First-principles data

compound, symmetry, method, magnetic moment [μB/atom]
Co3Fe, Pm-3m, DFT-PBEsol, 1.86